Cs2NbSbO6 [Fm-3m] / MACE-MPA-0 (machine-learned potential) (remark: doubtful: the cell and its end members may not have kept one structure) / enthalpy of mixing ΔH_mix from the Pm-3m end members CsSbO3 and CsNbO3 -18.65 meV atom⁻¹